Relaxed structures from a DFT study of F on N's site at the threading screw (c-type) dislocation in GaN (P63mc)

They can include metastable forms and reference structures, such as a clean host or a free molecule. Learned potentials proposed many of the starting structures, and made any amorphous part.

The defect in the dipole's cell (FGa336N335, charge +1, net moment 1 μB), relaxed in r2SCAN:
672
Lattice="17.5781 -19.2567 2.5678 20.6375 19.2567 -2.5087 0 0 10.3674" pbc="T T T"
N 15.395 13.289 -1.385
N 16.97 10.532 -1.337
N 23.316 10.561 -1.304
N 24.901 13.326 -1.292
N 20.143 10.55 -1.242
N 18.557 13.307 -1.185
N 21.73 13.321 -1.159
N 23.305 16.09 -0.99
Ga 13.748 8.696 -0.917
Ga 26.521 8.728 -0.885
N 20.136 16.076 -0.942
Ga 15.352 11.439 -0.795
Ga 15.341 5.949 -0.661
Ga 24.913 5.989 -0.675
Ga 16.941 8.698 -0.683
Ga 23.327 8.728 -0.667
Ga 24.929 11.475 -0.732
Ga 20.135 8.714 -0.598
Ga 18.542 11.452 -0.616
Ga 21.735 11.467 -0.596
Ga 16.953 14.194 -0.564
Ga 18.537 5.962 -0.512
Ga 21.727 5.976 -0.515
Ga 20.141 14.205 -0.456
Ga 23.331 14.219 -0.508
Ga 23.312 3.239 -0.35
N 4.256 3.243 -0.253
Ga 16.946 3.213 -0.332
Ga 20.134 3.224 -0.284
Ga 18.552 16.946 -0.23
Ga 21.725 16.961 -0.221
Ga 12.196 0.461 0.016
Ga 15.377 0.466 -0.014
Ga 18.555 0.469 -0.004
Ga 21.719 0.479 0.001
N 32.806 3.194 0.031
N 7.5 3.234 0.055
N 9.267 0.39 0.23
Ga 2.644 2.289 0.232
Ga 23.369 -2.27 0.368
Ga 5.835 2.288 0.35
Ga 34.47 2.26 0.401
N 28.271 -3.159 0.51
Ga 13.821 -2.285 0.476
N 9.055 5.956 0.499
N 31.226 5.954 0.485
Ga 26.548 -2.247 0.617
Ga 31.242 2.241 0.698
N 29.571 3.194 0.684
N 10.62 8.712 0.694
N 29.658 8.727 0.739
Ga 24.969 -5.023 0.78
N 8.949 -3.149 0.772
N 10.741 3.218 0.803
N 7.433 -5.929 0.918
Ga 12.242 -5.025 0.904
Ga 10.634 -2.244 0.934
Ga 9.054 2.386 0.868
Ga 7.398 5.034 0.869
Ga 32.872 5.018 0.857
N 28.063 5.968 0.939
N 12.221 5.95 0.969
N 13.79 8.705 1.039
Ga 10.65 -7.773 1.14
Ga 26.565 -7.784 1.08
Ga 8.986 7.782 1.147
N 26.486 8.732 1.07
Ga 28.144 -5.02 1.198
N 31.436 -3.201 1.168
N 15.386 11.45 1.158
N 24.9 11.496 1.224
N 5.82 -3.167 1.314
N 26.45 3.235 1.345
Ga 29.703 5.019 1.326
N 15.368 5.925 1.296
N 24.885 5.977 1.277
N 16.96 8.693 1.271
N 23.307 8.729 1.286
N 18.552 11.465 1.337
Ga 29.738 -7.796 1.45
Ga 9.065 -4.986 1.36
N 13.796 3.14 1.434
Ga 10.583 5.026 1.387
N 18.545 5.937 1.442
N 21.72 5.953 1.439
N 20.134 8.709 1.355
N 21.724 11.483 1.357
N 16.976 14.221 1.39
N 23.312 14.252 1.446
Ga 7.48 -7.772 1.498
N 34.551 -3.184 1.531
Ga 12.162 7.789 1.535
Ga 28.115 7.808 1.549
N 20.14 14.236 1.498
Ga 29.784 -2.385 1.572
N 27.863 0.473 1.647
N 16.963 3.169 1.625
N 23.307 3.194 1.604
Ga 13.753 10.539 1.649
Ga 31.349 -5.076 1.696
N 7.169 -0.373 1.658
N 20.138 3.183 1.671
Ga 26.525 10.568 1.716
N 18.551 16.99 1.724
N 21.72 17.001 1.733
Ga 5.882 -5.033 1.783
N 4.179 -0.392 1.804
Ga 26.507 5.089 1.822
Ga 15.344 7.784 1.838
Ga 24.922 7.825 1.849
Ga 15.366 13.26 1.849
Ga 7.404 -2.254 1.885
F 30.286 -0.451 1.891
N 1.054 -0.413 1.855
N 33.031 -0.395 1.884
N 36.137 -0.423 1.925
N 15.404 0.395 1.941
N 24.874 0.419 1.923
Ga 28.051 2.303 1.868
Ga 13.748 5.029 1.865
Ga 16.949 10.528 1.894
Ga 23.333 10.564 1.927
Ga 24.934 13.318 1.937
N 12.247 0.291 1.971
N 18.569 0.419 1.951
N 21.732 0.427 1.956
Ga 12.227 2.22 2.049
Ga 18.541 7.792 1.995
Ga 21.733 7.808 1.999
Ga 20.141 10.546 1.989
Ga 18.549 13.282 2.046
Ga 16.944 5.043 2.093
Ga 23.325 5.067 2.079
Ga 21.739 13.301 2.071
Ga 4.262 -2.281 2.187
Ga 32.963 -2.307 2.176
N 2.632 2.352 2.188
Ga 20.136 5.053 2.157
Ga 23.332 16.055 2.238
N 15.402 -16.034 2.314
N 18.618 -16.022 2.253
N 17.007 -2.339 2.27
N 20.193 -2.329 2.251
N 23.386 -2.329 2.326
Ga 8.81 0.345 2.304
Ga 15.373 2.288 2.312
Ga 24.911 2.321 2.259
N 5.813 2.382 2.299
Ga 20.14 16.037 2.287
N 13.832 -2.363 2.427
Ga 18.551 2.3 2.389
Ga 21.731 2.31 2.384
N 34.472 2.338 2.363
N 17.004 -13.292 2.505
N 20.216 -13.284 2.509
N 18.607 -5.076 2.477
N 21.803 -5.069 2.526
N 18.609 -10.552 2.604
N 17.008 -7.818 2.626
N 20.21 -7.811 2.612
N 15.414 -5.085 2.578
N 26.6 -2.334 2.582
Ga 2.626 0.463 2.59
Ga 5.73 0.475 2.582
N 13.79 -13.3 2.661
N 23.43 -13.285 2.688
N 15.402 -10.559 2.684
N 21.817 -10.546 2.68
N 24.999 -5.053 2.734
Ga 13.839 -0.461 2.747
Ga 16.991 -0.456 2.692
Ga 20.153 -0.448 2.692
Ga 23.311 -0.437 2.71
Ga 26.489 -0.403 2.693
Ga 34.603 0.441 2.704
Ga 37.708 0.454 2.674
N 31.274 2.358 2.666
Ga 17.029 -16.974 2.807
N 13.81 -7.822 2.793
N 23.411 -7.802 2.751
Ga 31.69 0.548 2.834
N 8.969 2.272 2.824
N 7.426 5.064 2.822
N 32.853 5.076 2.813
N 12.198 -10.546 2.912
N 25.018 -10.545 2.913
N 12.23 -5.094 2.856
N 10.678 -2.423 2.894
N 26.602 -7.789 3.036
Ga 18.603 -3.206 2.969
Ga 21.781 -3.197 3.003
Ga 4.214 3.216 2.974
Ga 15.424 -14.228 3.131
Ga 18.614 -14.22 3.06
Ga 21.8 -14.218 3.145
N 10.61 -7.776 3.097
Ga 15.436 -3.214 3.06
Ga 10.717 -0.536 3.103
N 9.033 7.772 3.105
Ga 17.018 -11.472 3.237
Ga 20.204 -11.465 3.238
Ga 17.021 -5.965 3.198
Ga 20.199 -5.956 3.176
N 28.193 -5.04 3.152
Ga 24.965 -3.17 3.174
Ga 32.906 3.214 3.236
Ga 15.428 -8.724 3.34
Ga 18.611 -8.715 3.253
Ga 21.794 -8.709 3.319
Ga 23.379 -5.946 3.305
N 9.011 -4.993 3.321
Ga 7.384 3.183 3.267
N 10.628 4.975 3.349
N 29.642 5.018 3.286
Ga 13.828 -11.473 3.39
Ga 23.387 -11.465 3.399
N 29.782 -7.786 3.406
Ga 13.85 -5.978 3.379
Ga 12.3 -3.243 3.359
Ga 24.973 -8.709 3.535
N 7.435 -7.757 3.455
N 29.869 -2.422 3.481
N 12.204 7.758 3.493
N 28.071 7.791 3.506
Ga 12.238 -8.709 3.57
Ga 26.545 -5.946 3.606
N 31.402 -5.068 3.647
N 13.788 10.536 3.605
Ga 10.65 -11.471 3.686
Ga 10.655 -5.936 3.724
N 5.847 -4.981 3.742
Ga 28.131 -3.208 3.704
Ga 8.982 5.928 3.723
Ga 31.293 5.945 3.712
N 26.489 10.562 3.672
N 7.432 -2.171 3.845
N 27.955 2.286 3.822
N 13.794 4.989 3.822
N 26.457 5.057 3.779
N 15.374 7.768 3.794
N 24.893 7.809 3.803
N 16.963 10.541 3.847
N 15.374 13.311 3.801
Ga 9.065 -8.695 3.902
Ga 28.147 -8.711 3.87
Ga 29.633 3.206 3.901
N 18.55 7.783 3.948
Ga 10.572 8.702 3.921
N 20.138 10.554 3.942
N 23.313 10.565 3.881
N 24.899 13.327 3.892
Ga 29.735 -5.963 4.042
Ga 9.082 -3.166 3.977
N 12.241 2.177 3.994
Ga 10.566 3.139 3.996
N 16.963 5.014 4.047
N 23.301 5.042 4.033
N 21.723 7.797 3.952
Ga 29.704 8.719 3.966
N 18.546 13.315 4
N 21.724 13.325 4.025
Ga 7.481 -5.931 4.145
N 32.982 -2.28 4.125
N 4.26 -2.233 4.143
N 20.135 5.029 4.11
N 24.867 2.286 4.216
Ga 12.153 5.933 4.196
Ga 28.106 5.972 4.167
N 20.121 16.083 4.242
N 23.298 16.092 4.195
Ga 29.807 -0.688 4.273
N 15.379 2.247 4.266
N 18.552 2.265 4.343
N 21.719 2.275 4.338
Ga 13.748 8.7 4.267
Ga 26.521 8.729 4.298
Ga 31.368 -3.292 4.403
Ga 15.344 11.453 4.387
Ga 5.903 -3.177 4.539
N 2.657 0.503 4.543
N 5.856 0.538 4.514
Ga 15.341 5.951 4.523
Ga 24.911 5.997 4.509
Ga 16.939 8.704 4.5
Ga 23.325 8.731 4.517
Ga 24.927 11.476 4.452
N 16.969 -0.493 4.646
N 20.147 -0.485 4.646
N 37.693 0.492 4.628
Ga 26.479 3.274 4.57
Ga 20.133 8.718 4.585
Ga 18.537 11.458 4.568
Ga 21.732 11.47 4.588
Ga 16.938 14.204 4.62
N 13.773 -0.511 4.703
N 23.303 -0.482 4.664
N 26.411 -0.464 4.669
N 31.363 0.362 4.71
N 34.525 0.477 4.661
Ga 13.74 3.2 4.656
Ga 18.536 5.964 4.672
Ga 21.726 5.98 4.669
Ga 20.133 14.21 4.729
Ga 23.328 14.22 4.676
N 17.023 -16.917 4.764
Ga 34.536 -3.245 4.757
Ga 27.996 0.552 4.841
Ga 23.312 3.244 4.83
N 18.592 -3.23 4.924
Ga 7.513 -0.403 4.898
N 4.257 3.244 4.931
Ga 16.946 3.213 4.852
Ga 20.134 3.225 4.899
N 18.611 -14.173 5.015
N 15.388 -3.236 5.016
N 21.796 -3.225 4.96
Ga 4.271 -0.45 5.04
Ga 18.529 16.952 4.955
Ga 21.715 16.963 4.963
N 15.412 -14.18 5.086
N 21.808 -14.163 5.098
N 20.208 -5.966 5.13
N 25.009 -3.215 5.135
Ga 1.079 -0.463 5.088
Ga 32.969 -0.542 5.142
N 10.465 -0.407 5.084
Ga 24.868 0.516 5.142
N 17.008 -11.443 5.19
N 20.212 -11.436 5.19
N 18.609 -8.705 5.206
N 17.002 -5.971 5.152
Ga 36.123 -0.482 5.164
Ga 12.196 0.462 5.2
Ga 15.378 0.466 5.17
Ga 18.556 0.47 5.181
Ga 21.724 0.482 5.185
N 7.501 3.234 5.239
N 32.829 3.211 5.198
N 13.805 -11.447 5.345
N 15.403 -8.709 5.293
N 21.815 -8.703 5.273
N 13.793 -5.968 5.336
N 23.417 -5.962 5.262
N 12.164 -3.21 5.323
N 23.415 -11.444 5.353
N 9.267 0.389 5.414
Ga 2.646 2.29 5.416
Ga 15.445 -16.052 5.541
Ga 18.62 -16.046 5.481
N 12.198 -8.708 5.526
N 25.018 -8.711 5.492
Ga 17 -2.286 5.499
Ga 20.184 -2.281 5.479
Ga 5.836 2.288 5.534
N 10.608 -11.471 5.643
N 26.619 -5.947 5.565
Ga 23.367 -2.264 5.552
Ga 34.483 2.263 5.584
Ga 17.022 -13.299 5.734
Ga 20.202 -13.293 5.738
N 10.59 -5.939 5.683
Ga 18.605 -5.037 5.707
N 28.252 -3.158 5.665
Ga 13.821 -2.285 5.659
N 9.055 5.955 5.682
N 31.233 5.955 5.671
Ga 18.61 -10.544 5.834
N 28.197 -8.72 5.827
Ga 20.202 -7.788 5.842
Ga 15.422 -5.041 5.809
Ga 21.79 -5.031 5.755
Ga 26.548 -2.238 5.776
Ga 13.842 -13.299 5.886
Ga 23.383 -13.298 5.914
Ga 15.426 -10.547 5.914
Ga 21.795 -10.541 5.91
N 9.021 -8.704 5.858
Ga 17.017 -7.793 5.857
Ga 31.283 2.298 5.891
N 29.592 3.197 5.852
N 10.621 8.711 5.878
N 29.658 8.724 5.923
Ga 13.832 -7.794 6.023
Ga 23.387 -7.785 5.98
N 29.784 -5.944 5.999
Ga 24.969 -5.016 5.963
N 8.948 -3.148 5.957
N 10.741 3.217 5.987
Ga 32.883 5.027 6.048
Ga 24.98 -10.55 6.141
Ga 12.239 -10.547 6.139
N 7.431 -5.928 6.102
Ga 12.242 -5.025 6.088
Ga 10.634 -2.244 6.118
Ga 9.055 2.386 6.052
Ga 7.398 5.034 6.053
N 28.068 5.958 6.122
N 12.221 5.949 6.152
N 13.791 8.703 6.222
Ga 10.651 -7.772 6.324
Ga 26.565 -7.78 6.263
N 31.352 -3.146 6.35
Ga 8.986 7.782 6.331
N 26.487 8.727 6.253
N 15.39 11.446 6.34
Ga 28.14 -4.995 6.372
N 24.902 11.494 6.407
Ga 9.065 -4.986 6.544
N 5.818 -3.166 6.498
N 26.487 3.176 6.528
Ga 29.711 5.022 6.511
N 15.369 5.924 6.479
N 24.899 5.956 6.464
N 16.962 8.691 6.454
N 20.137 8.707 6.539
N 23.312 8.721 6.471
N 18.554 11.465 6.521
N 21.726 11.48 6.541
Ga 29.735 -7.789 6.632
N 13.798 3.14 6.617
Ga 10.583 5.026 6.571
N 18.548 5.935 6.626
N 21.726 5.948 6.623
N 16.979 14.226 6.574
N 23.313 14.251 6.63
Ga 7.479 -7.772 6.682
N 34.518 -3.169 6.715
Ga 12.162 7.788 6.719
Ga 28.115 7.802 6.732
N 20.142 14.236 6.681
Ga 29.701 -2.221 6.768
N 7.166 -0.372 6.843
N 16.967 3.167 6.809
N 23.324 3.183 6.788
Ga 13.756 10.536 6.832
Ga 31.32 -5.037 6.872
N 28.203 0.366 6.861
N 20.145 3.18 6.855
Ga 26.525 10.564 6.9
N 18.555 16.992 6.907
N 21.721 17.001 6.917
Ga 5.88 -5.032 6.967
N 1.035 -0.411 7.041
N 4.172 -0.391 6.989
Ga 28.11 2.296 7.027
Ga 13.749 5.028 7.049
Ga 26.523 5.06 7.003
Ga 15.345 7.783 7.022
Ga 24.928 7.813 7.032
Ga 15.374 13.254 7.028
Ga 7.402 -2.253 7.07
N 32.898 -0.384 7.093
N 36.083 -0.415 7.119
N 15.408 0.395 7.125
N 18.578 0.418 7.136
N 21.758 0.424 7.141
N 24.948 0.413 7.103
Ga 16.952 10.526 7.077
Ga 23.336 10.56 7.11
Ga 24.935 13.316 7.12
N 12.249 0.291 7.154
Ga 12.228 2.219 7.233
Ga 18.543 7.79 7.179
Ga 21.736 7.804 7.183
Ga 20.142 10.545 7.172
Ga 18.551 13.283 7.229
N 29.458 -0.276 7.268
Ga 16.945 5.042 7.277
Ga 20.139 5.051 7.341
Ga 23.33 5.06 7.263
Ga 21.741 13.3 7.254
N 18.621 -16.021 7.436
Ga 4.258 -2.28 7.371
N 20.201 -2.329 7.434
Ga 32.91 -2.306 7.364
N 2.628 2.352 7.372
Ga 23.333 16.055 7.421
N 15.411 -16.03 7.498
N 17.011 -2.339 7.454
N 23.405 -2.328 7.511
Ga 8.808 0.344 7.489
Ga 15.375 2.287 7.496
Ga 24.924 2.312 7.456
N 34.455 2.34 7.542
N 5.811 2.381 7.483
Ga 20.142 16.038 7.47
N 13.833 -2.363 7.611
Ga 18.555 2.299 7.573
Ga 21.739 2.308 7.569
N 17.007 -13.29 7.688
N 20.218 -13.283 7.693
N 18.609 -5.074 7.661
N 21.807 -5.066 7.709
N 26.642 -2.361 7.75
N 13.796 -13.295 7.843
N 18.61 -10.55 7.788
N 17.009 -7.816 7.81
N 20.211 -7.809 7.795
N 15.415 -5.084 7.762
Ga 2.615 0.463 7.774
Ga 5.726 0.475 7.765
N 23.43 -13.285 7.872
N 15.404 -10.556 7.868
N 21.818 -10.545 7.864
N 23.413 -7.8 7.935
N 25.006 -5.052 7.918
Ga 13.841 -0.461 7.93
Ga 16.996 -0.455 7.876
Ga 20.167 -0.448 7.875
Ga 23.346 -0.437 7.893
Ga 26.528 -0.442 7.873
Ga 34.514 0.445 7.893
Ga 31.397 0.539 7.899
Ga 37.677 0.454 7.857
N 31.252 2.407 7.857
Ga 17.034 -16.973 7.992
N 13.811 -7.821 7.976
N 12.23 -5.094 8.04
N 8.968 2.272 8.008
N 7.426 5.064 8.006
N 32.851 5.069 8.004
N 12.2 -10.545 8.096
N 25.019 -10.545 8.097
N 10.679 -2.423 8.077
Ga 18.616 -14.219 8.245
N 26.604 -7.791 8.219
Ga 15.438 -3.213 8.244
Ga 18.607 -3.205 8.153
Ga 21.791 -3.194 8.187
Ga 4.212 3.215 8.158
Ga 15.428 -14.225 8.316
Ga 21.8 -14.218 8.328
N 10.61 -7.776 8.281
N 28.202 -5.049 8.338
Ga 10.718 -0.536 8.286
N 9.033 7.772 8.289
Ga 17.02 -11.471 8.421
Ga 20.205 -11.465 8.421
Ga 18.612 -8.714 8.437
Ga 17.023 -5.964 8.382
Ga 20.202 -5.954 8.359
Ga 24.989 -3.17 8.36
Ga 32.894 3.199 8.438
Ga 15.43 -8.722 8.523
Ga 21.795 -8.707 8.502
Ga 23.383 -5.944 8.488
N 9.011 -4.994 8.505
Ga 12.3 -3.243 8.543
Ga 7.383 3.182 8.451
N 10.628 4.974 8.532
N 29.631 5.017 8.472
Ga 13.831 -11.47 8.574
Ga 23.387 -11.465 8.583
N 7.435 -7.758 8.639
N 29.785 -7.79 8.59
Ga 13.851 -5.978 8.563
Ga 24.974 -8.709 8.718
N 29.916 -2.445 8.721
N 12.204 7.756 8.677
N 28.069 7.791 8.689
Ga 12.239 -8.708 8.753
Ga 26.55 -5.949 8.787
N 31.414 -5.075 8.823
N 13.791 10.532 8.789
Ga 10.652 -11.469 8.87
Ga 10.655 -5.937 8.907
N 5.848 -4.982 8.925
Ga 28.171 -3.23 8.898
Ga 8.981 5.928 8.907
Ga 31.289 5.94 8.895
N 26.49 10.561 8.855
N 7.433 -2.172 9.028
N 27.958 2.23 8.991
N 13.794 4.988 9.006
N 26.462 5.038 8.957
N 15.376 7.766 8.977
N 24.896 7.802 8.986
Ga 9.065 -8.697 9.086
Ga 28.149 -8.712 9.053
Ga 29.618 3.209 9.105
N 18.553 7.779 9.132
N 21.725 7.793 9.136
Ga 10.572 8.7 9.105
Ga 29.703 8.718 9.15
Ga 29.748 -5.969 9.224
Ga 9.082 -3.167 9.161
N 12.241 2.177 9.178
Ga 10.565 3.139 9.179
N 16.963 5.013 9.231
N 23.303 5.035 9.216
Ga 7.481 -5.932 9.329
N 32.991 -2.269 9.31
N 4.261 -2.233 9.327
Ga 29.704 -0.659 9.32
N 20.136 5.026 9.294
N 15.378 2.246 9.449
N 24.869 2.269 9.407
Ga 12.153 5.932 9.38
Ga 28.102 5.974 9.353
N 18.551 2.264 9.527
N 21.719 2.272 9.521
Ga 31.402 -3.308 9.594
Ga 5.903 -3.177 9.723
N 2.655 0.503 9.726
N 5.855 0.538 9.697
N 16.968 -0.494 9.829
N 20.144 -0.487 9.827
N 23.294 -0.49 9.842
N 26.364 -0.538 9.803
N 34.498 0.48 9.839
N 37.684 0.492 9.809
Ga 13.739 3.2 9.84
Ga 26.482 3.261 9.763
N 17.015 -16.918 9.948
Ga 34.54 -3.236 9.942
N 13.772 -0.511 9.886
N 31.275 0.387 9.857
N 18.592 -3.231 10.108
N 21.797 -3.228 10.143
Ga 7.513 -0.403 10.081
N 18.609 -14.175 10.199
N 15.388 -3.237 10.2
Ga 4.269 -0.449 10.222
Ga 27.866 0.556 10.164
N 15.409 -14.183 10.27
N 21.807 -14.164 10.282
N 17.001 -5.972 10.336
N 20.208 -5.967 10.313
N 25.017 -3.225 10.323
Ga 1.073 -0.462 10.268
Ga 32.905 -0.508 10.286
Ga 36.106 -0.478 10.337
N 10.465 -0.407 10.266
Ga 24.856 0.496 10.338
N 17.007 -11.445 10.374
N 20.211 -11.437 10.374
N 18.608 -8.706 10.39
N 23.417 -5.965 10.445
N 13.804 -11.449 10.529
N 23.414 -11.445 10.537
N 15.403 -8.71 10.477
N 21.815 -8.704 10.456
N 13.793 -5.969 10.519
N 12.165 -3.21 10.506
Ga 15.433 -16.058 10.724
Ga 18.615 -16.048 10.665
N 12.198 -8.709 10.71
N 25.018 -8.712 10.675
N 26.622 -5.949 10.748
Ga 17 -2.287 10.683
Ga 20.184 -2.282 10.662
N 10.607 -11.474 10.827
Ga 17.019 -13.302 10.918
Ga 20.201 -13.294 10.922
N 10.59 -5.94 10.867
Ga 18.605 -5.038 10.891
Ga 21.79 -5.033 10.939
Ga 18.609 -10.545 11.018
N 9.021 -8.705 11.042
N 28.198 -8.722 11.011
Ga 17.016 -7.794 11.04
Ga 20.201 -7.79 11.026
Ga 15.422 -5.041 10.992
Ga 13.839 -13.302 11.071
Ga 23.382 -13.299 11.098
Ga 15.425 -10.549 11.098
Ga 21.795 -10.542 11.094
Ga 13.831 -7.795 11.207
Ga 23.386 -7.788 11.164
N 29.796 -5.95 11.183
Ga 24.98 -10.551 11.325
Ga 12.238 -10.549 11.323
